DFT results

crystal	case	functional	R(Si-Ge) in the transition-state geometry, new bond [Å]	R(Cl-H) in the transition-state geometry, new bond [Å]	d(Si–Cl) at the TS (bond cleaved) [Å]	d(Ge–H) at the TS (bond cleaved) [Å]	lower bound on the size of the imaginary frequency along the reaction coordinate at the TS [cm-1]
hydrogen-passivated germanium (110) surface	reaction SiH2Cl2(g) + H* → SiH2Cl* + HCl(g) (exchange with a surface group; the two bonds swap partners) at a surface Ge atom, surface supercell of 1.36 nm²	r2SCAN+rVV10	2.73	1.80	2.73	1.88	716